The reaction Cl* + H* → HCl(g) (recombinative desorption; both atoms leave one Ge atom) with both atoms from the first of two neighbouring top atoms that aren't dimerised (GeH-Cl and GeH-H) on otherwise H-covered Si(001)-2×1, with its top two layers of Ge (cell cross-section 2.36 nm² parallel to the surface) was studied in transition-state theory on ωB97M-V//r²SCAN+rVV10 (remark: r2SCAN+rVV10 missed its lab check on barriers), where its log10 of the rate constant of crossing the barrier in s⁻¹ (400 °C) equals -1.8, its log10 of the rate constant of crossing the barrier in s⁻¹ (600 °C) equals 1.8, its log10 of the rate constant of crossing the barrier in s⁻¹ (800 °C) equals 4.1 and its log10 of the rate constant of crossing the barrier in s⁻¹ (1000 °C) equals 5.6.
The reaction Zn* + 2 HCl(g) + PEt3(g) → Zn vacancy holding 2 H + ZnCl2(PEt3)(g) at a top Zn atom (originally bonded to 3 O) on clean w-ZnO(10-10) (simulation cell with a 1.34 nm² cross-section parallel to the surface) was studied in RPBE//r²SCAN+rVV10 (remark: not checked against measurements), where its overall reaction energy per atom removed equals -2.40 eV.
Within rev-vdW-DF2, Co(CH3C(O)CHC(CH2)O)(acac) adsorbed on Co/Si-terminated CoSi(100) (acac: acetylacetonate) (remark: this method missed its lab check) is found to have a formation energy (against Co(s), CH4(g), H2O(g) and H2(g)) of 8.97 eV.
The reaction NH2(g) + H* → NH3(g) (abstraction by a radical) at a surface C atom at a step's edge on H-terminated 4H-SiC(0001) with bilayer steps (cell cross-section 2.62 nm² parallel to the surface) was studied in r²SCAN+rVV10, where its N-H distance at the transition state (a bond that the reaction forms) equals 1.36 Å, its C-H distance at the transition state (a bond that the reaction breaks) equals 1.27 Å and its lower bound on the transition state's imaginary frequency equals 1300 cm-1.
Within r2SCAN, an O atom (neighbours Zn at 1.97 Å (which has 4 O), In at 2.18 Å (6 O), In at 2.21 Å (5 O), In at 2.27 Å (4 O); 2.56 Å from the defect) at an O vacancy holding one H (charge 0; as H on metal; the missing O was bonded to 2 In and 1 Ga; nearest metals In at 2.0 Å, Zn at 2.2 Å, Zn at 2.6 Å, Zn at 2.7 Å and Ga at 2.9 Å) in melt-quenched amorphous InGaZnO4 (quench rate 270 K/ps) (remark: not checked against measurements; a learned potential made the glass; it may ionize in a larger cell) is found to have an isotropic ¹⁷O hyperfine coupling of -138 MHz, a principal ¹⁷O hyperfine value (smallest in size) of -124 MHz, a principal ¹⁷O hyperfine value (middle in size) of -125 MHz and a principal ¹⁷O hyperfine value (largest in size) of -166 MHz.
Within PBEsol on HSE06 geometries, nickel at a substitutional site (Ni_Si) in diamond cubic Si (charge -2, spin 1, about C3v symmetry, nucleus: Si with 4 Si at 2.33 to 2.36 Å, 3.75 Å from the atom with the most spin, mean of 3 alike) is found to have a net spin on the atom (in its Voronoi cell) of 0.026 electrons.
the gas-phase reaction GaH2Cl → GaH + HCl was studied in PBE0-D3(BJ) (remark: not checked against measurements), where its reaction enthalpy at 298 K equals 186.4 kJ/mol and its reaction entropy at 298 K and 1 bar equals 122 J/(mol K).
Within optB88-vdW//rev-vdW-DF2, the reaction CHC* → C2* + H* on Si-terminated HfSi(210) (axes b < c < a) (remark: not checked against measurements) is found to have a reaction energy (each species adsorbed separately) of 0.20 eV.
Within ωB97M(2)//PBE0-D3(BJ), the gas-phase reaction RhCp(CO)(N2) → RhCp(CO) + N2 (remark: not checked against measurements; a ground state's spin is unsure) is found to have a bond dissociation enthalpy at 298 K of 114.9 kJ/mol.
Within r²SCAN+rVV10, the ligand transfer F* + SiHCl(CH3)2 → Cl* + SiHF(CH3)2, which hands Cl to a top Zr atom (originally bonded to 6 F) on β-ZrF4(100) (1.54 nm² cell) (remark: not checked against measurements) is found to have an adsorption energy before reaction (negative if bound) of -0.94 eV, a reaction energy (from the separated reactants to the separated products) of -0.14 eV, a reaction energy (from the separated reactants to the adsorbed products, before desorption) of -0.97 eV and a desorption energy of the gaseous product of 0.83 eV.
The reaction Si-O + HF → Si-F + H-O of one molecule with one Si-O bond in glassy MgSiO3 (one typical bond, r(Si–O) = 1.7 Å, CN(attacked Si) = 4 O, CN(leaving O) = 2 Si + 1 Mg, θ at O = 110°, 111° relative to the bond) was studied in PBE0-D3(BJ) on r²SCAN+rVV10 geometries (remark: not checked against measurements; a learned potential made the glass; the search is unsure in glasses with a metal), where its energy of the molecule beside the bond before it reacts (relative to the free gas and the empty glass) equals 1.37 eV.
Within RPBE//rev-vdW-DF2, the reaction Ni(tmeda)Cl2(g) + 5/6 Si3H8(g) → NiSi2(s) + tmeda(g) + 1/2 SiCl4(g) + 10/3 H2(g) (tmeda: tetramethylethylenediamine) (remark: this method missed its lab check, putting depositions too far uphill) is found to have an electronic reaction energy of -2.18 eV, a reaction free energy with each gas at 1 bar (200 °C) of -3.99 eV, a reaction free energy with each gas at 1 bar (300 °C) of -4.31 eV and a reaction free energy with each gas at 1 bar (400 °C) of -4.64 eV.
Within a mean-field microkinetic model on rev-vdW-DF2 (worse than guessing on published processes), thermal ALD, film: IrAl, starting surface: IrAl(110), mixed Al/Ir termination, pulse sequence: IrF6, AlH(CH3)2 (doses: 10 Pa for 2 s then 100 Pa for 10 s, with 5 s purges) (remark: this model missed its lab check; some by-products' volatility is assumed; saturation is unsure, as dense layers rebuild the surface; no growth of IrAl, with solid AlF3 favoured; that may be false, as this functional puts deposition too far uphill) is found to have a net Al growth per cycle (200 °C) of 0.00 atoms/nm² and a net Ir growth per cycle (200 °C) of 0.00 atoms/nm².
Within r2SCAN, the Co adatom on Si-terminated fluorite CoSi2(111) (ideal cut, lowest-energy termination) (remark: not checked against measurements; a lower form of the defect may exist; this ideal face wouldn't be stable in equilibrium) is found to have an effective formation energy (against the bulk, stoichiometric crystal at 300 °C) of 0.55 eV.
Within LAK on r²SCAN geometries, a Ga atom (bonded to 5 O; 2.48 Å from the defect) at an O vacancy (charge 0; the missing O was bonded to 2 Ga and 1 Zn; nearest metals Zn at 1.5 Å, Ga at 1.6 Å, Ga at 2.3 Å, Ga at 2.5 Å and Ga at 3.4 Å) in amorphous phase of In-Ga-Zn-O with 2:1:1 cation stoichiometry (remark: such values missed their lab check; a learned potential made the glass) is found to have a quadrupole coupling C_Q of ⁷¹Ga of -10.2 MHz.
Within r²SCAN+rVV10, the reaction OH* + PhCOOH → C7H5O2* + H2O (PhCOOH = benzoic acid) on amorphous Al2O3 with 7.2 OH per nm² (1.11 nm² cell) (remark: one patch of a glass that a learned potential made; other bonds change too; the slab has a lower form) is found to have a length of the new Al-O bond in the product of 1.79 Å.
the P42/mnm phase of SnO2 containing 1.1×10²¹ chlorine atoms per cm³ in place of 2.08% of its oxygen atoms (periodic dopants (q = 0, site sym. mm2), undoped r2SCAN cell, w/o SOC) was studied in TASK on r²SCAN geometries (remark: the same calculation in HSE06 missed its lab check; another form is close in energy, and other methods may prefer it), where its calculated change in the band gap on doping (between the host-like band edges) equals -0.021 eV.
the gas-phase ligand exchange Si(CH3)4 + BH3 → SiH(CH3)3 + BH2CH3 was studied in transition-state theory with Eckart tunneling on PBE0-D3(BJ)//ωB97X-D3(BJ) (remark: not checked against measurements), where its log10 of the rate constant in cm³ molecule⁻¹ s⁻¹ (100 °C, high-pressure limit) equals -18.8, its log10 of the rate constant in cm³ molecule⁻¹ s⁻¹ (200 °C, high-pressure limit) equals -17.6, its log10 of the rate constant in cm³ molecule⁻¹ s⁻¹ (300 °C, high-pressure limit) equals -16.9 and its log10 of the rate constant in cm³ molecule⁻¹ s⁻¹ (400 °C, high-pressure limit) equals -16.3.
Within r2SCAN, an As1 Ga1(110) slab (F-43m, no. 216) (bulk cleaved between layers separated by 2.00 Å, 18.0 Å slab with Ga and As in each outermost layer, after relaxation in the 1×1 cell, Ga lying 2.15 Å inward of the outermost atom) is found to have an outward displacement from the bulk site of 0.08 Å, a lateral displacement from the bulk site of 0.03 Å, a Bader charge of 0.72 e and a shortest Ga-As distance of 2.463 Å.
Within r²SCAN+SOC + Boltzmann transport with a constant mean free path, PtHg (P4/mmm) (r2SCAN structure) (remark: the same calculation in r2SCAN missed its lab check; the mean Hall coefficient's sign depends on the scattering that is assumed) is found to have an ordinary weak-field Hall coefficient at 295 K (negative if electron-like) (field along a) of -0.285 ×10⁻¹⁰ m³/C, an ordinary weak-field Hall coefficient at 295 K (negative if electron-like) (field along c) of 1.84 ×10⁻¹⁰ m³/C and an ordinary weak-field Hall coefficient at 295 K (negative if electron-like) (averaged over directions) of 0.423 ×10⁻¹⁰ m³/C.
Within optB88-vdW//rev-vdW-DF2, dissociation of adsorbed cyclo[CH(O)CH2CH2CHCHCH] into cyclo[CH(O)CH2CHCHCHCH]* and H* on Rh(111) (remark: the same calculation in rev-vdW-DF2 missed its lab check) is found to have an activation barrier from the adsorbed reactant of 0.60 eV.
Within rev-vdW-DF2, the reaction CHCHCHCHCHC* → CHCHCCHCHC* + H* on Si-terminated C49-TiSi2(021) (axes a < c < b) (remark: this method missed its lab check; the barrier may be far too high, as the path may not begin at the reactant's lowest pose) is found to have an activation barrier from the adsorbed reactant of 0.70 eV.
the formation of [PdCl3(OH)]²⁻(aq) and H⁺(aq) from [PdCl3(H2O)]⁻(aq) was studied in PBE0-D3(BJ)/SMD//B3LYP-D4 with 12 explicit outer waters (remark: the same calculation in ωB97M-V/SMD missed its lab check; the method's mean absolute error on like measurements is 2.2 log units), where its pKa at 25 °C equals 7.4.
Within HSE06 (partly with r²SCAN force constants) + T-matrix and Boltzmann transport, arsenic incorporated on the gallium sublattice (As_Ga) in zinc-blende GaP (F-43m, no. 216) (charge state 0, 1×10²⁰ defects per cm³) (remark: the same calculation in r2SCAN missed its lab check; from a small supercell, whose images affect the defect strongly; the force constants are rough) is found to have a mean phonon-defect scattering rate from the force-constant change alone (0.5 THz) of 0.30 ns⁻¹, a mean phonon-defect scattering rate from the force-constant change alone (1 THz) of 7.5 ns⁻¹, a mean phonon-defect scattering rate from the force-constant change alone (1.5 THz) of 110 ns⁻¹, a mean phonon-defect scattering rate from the force-constant change alone (2 THz) of 300 ns⁻¹ and a mean phonon-defect scattering rate from the force-constant change alone (3 THz) of 74 ns⁻¹.